Computed values

At the LDA level, stannite-type silver zinc tin sulfide (under biaxial strain of +0.5% in the (110) plane) shows an energy relative to the unstrained structure of 0.311 meV atom⁻¹ and an average in-plane stress (tensile positive) of 0.554 GPa.

At the GFN1-xTB (tight binding) level, In2Al2P3As (#160) (under uniaxial strain of +1% in the [0001] direction) shows an energy relative to the unstrained structure of 0.613 meV atom⁻¹ and a σ_uniaxial (tensile > 0) of 0.822 GPa.

At the PBEsol level, La3Sb2Se (#164) shows a mean atomic volume of 31.5 Å³/atom.

At the HSE06 level, LuPt2Si2 (#139) shows a N(E) within ~0.2 eV of EF of 0.419 states/eV per atom.

According to r²SCAN, YZrAl (#129) has a ρλ along the c-axis of 20.34 10⁻¹⁶ Ω m².

At the PET-OMAD-S (machine-learned potential) level, NbAuAl (I4mm) shows an E_form of -0.31 eV per atom.

According to HSE06, BiGaO3 (#161) has a calculated electronic band gap of 4.30 eV.

At the MACE-MPA-0 (machine-learned potential) level, ScInGaN3 (P3m1) (+1.5% uniaxial strain along [0001], other dimensions held) shows an energy relative to the unstrained structure of 2.797 meV atom⁻¹ and a σ_uniaxial (tensile > 0) of 5.235 GPa.